formula, space group, case, functional, remark, result
AuAl, P21/m, "interstitial Cl, having pushed one Au off its site, cell with β = 92°", LAK + defect scattering theory, "not checked against measurements; less reliable, as a host atom has left its site; may depend on the cell's size", residual resistivity in the dilute limit (averaged over directions) 30.3 μΩ cm per at.%
CuAl, C2/m, "point defect Fᵢ, displacing one copper atom from its site, cell setting with β = 125°", PBEsol + defect scattering theory, "not checked against measurements; less reliable, as a host atom has left its site", residual resistivity in the dilute limit (averaged over directions) 13.6 μΩ cm per at.%
AuAl₂ (gold dialuminide), Fm-3m, O at a vacancy of Au near Au on Al's site, r2SCAN + defect scattering theory, not checked against measurements; spin-orbit coupling would change it, residual resistivity in the dilute limit 19.1 μΩ cm per at.%
Au (gold), Fm-3m, v_Au–Bᵢ complex, PBEsol + defect scattering theory, another form has nearly the same energy, residual resistivity in the dilute limit 5.66 μΩ cm per at.%
Pt₂Si (diplatinum silicide), I4/mmm, rearranged defect originating from N_Pt, LAK + defect scattering theory, not checked against measurements; a host atom left its site as it relaxed, residual resistivity in the dilute limit (averaged over directions) 19.8 μΩ cm per at.%
CoSi₂ (cobalt disilicide), Fm-3m, "one extra Si atom, Co-site kick-out, with the displaced Co kept in the cell", LAK + defect scattering theory, "not checked against measurements; less reliable, as a host atom has left its site", residual resistivity in the dilute limit 15.6 μΩ cm per at.%
Mo₅Si₃ (pentamolybdenum trisilicide), I4/mcm, "v_Mo–Nᵢ complex, vacancy on the 16k Mo site, in a hole beside the vacant site", LAK + defect scattering theory, not checked against measurements, residual resistivity in the dilute limit (averaged over directions) 59.8 μΩ cm per at.%
Ru₂Al₃, I4/mmm, "N at a vacancy of Ru near Ru on Al's site, replacing one 2a Al atom", PBEsol + defect scattering theory, not checked against measurements, residual resistivity in the dilute limit (averaged over directions) 99.6 μΩ cm per at.%
Ti₅Si₃ (pentatitanium trisilicide), P6₃/mcm, "v_Ti–Oᵢ complex, vacant Ti site, Wyckoff position 4d", RPBE + defect scattering theory, "not checked against measurements; only the initial slope, as a whole at.% may add far less; only metastable, as the same atoms are lower as a pair", residual resistivity in the dilute limit (averaged over directions) 119 μΩ cm per at.%
Al₆Re, Cmcm, "v_Al–Oᵢ complex, 8e-site Al vacancy", LAK + defect scattering theory, "not checked against measurements; only the initial slope, as a whole at.% may add far less; probably only metastable against splitting into two defects", residual resistivity in the dilute limit (averaged over directions) 62.7 μΩ cm per at.%
Al3Ni, Pnma, interstitial N next to a vacancy of Ni, PBEsol + defect scattering theory, not checked against measurements, residual resistivity in the dilute limit (averaged over directions) 41.1 μΩ cm per at.%
CaSi₂ (calcium disilicide), R-3m, "v_Si–Clᵢ complex, vacant Si 6c position whose closest neighbor is Si, 2.38 Å away", RPBE + defect scattering theory, not checked against measurements, residual resistivity in the dilute limit (averaged over directions) 99.7 μΩ cm per at.%
Al₃Nb (niobium trialuminide), I4/mmm, "one extra Nb atom, on the Al sublattice, displacing the host Al, D0_22 type", LAK + defect scattering theory, "not checked against measurements; only the initial slope, as a whole at.% may add far less; less reliable, as a host atom has left its site; may not be converged with the cell's size", residual resistivity in the dilute limit (averaged over directions) 406 μΩ cm per at.%
NiSi2, Fm-3m, "added Co atom, having taken the site of one Ni, which it pushed off", RPBE + defect scattering theory, "not checked against measurements; the real crystal may never be dilute in its defects; less reliable, as a host atom has left its site", residual resistivity in the dilute limit 10.8 μΩ cm per at.%
ScSi, Cmcm, interstitial N next to a vacancy of Sc, r2SCAN + defect scattering theory, not checked against measurements; probably only metastable against splitting into two defects; another form has nearly the same energy, residual resistivity in the dilute limit (averaged over directions) 62.5 μΩ cm per at.%; residual resistivity in the dilute limit (along a) 99.8 μΩ cm per at.%; residual resistivity in the dilute limit (along b) 71.0 μΩ cm per at.%; residual resistivity in the dilute limit (along c) 16.7 μΩ cm per at.%
NiSi (nickel monosilicide), Pnma, N at a vacancy of Ni near Ni on Si's site, LAK + defect scattering theory, not checked against measurements; another form has nearly the same energy, residual resistivity in the dilute limit (averaged over directions) 35.3 μΩ cm per at.%